DFT results

| Compound | Space group | Case | Theory | Formation energy [eV] |
|---|---|---|---|---|
| tetragonal GeO$_2$ | I$\bar{4}$2d, tetragonal | neutral O vacancy, Ge-rich case, periodic cell with 24 atoms | PBEsol | 0.5 |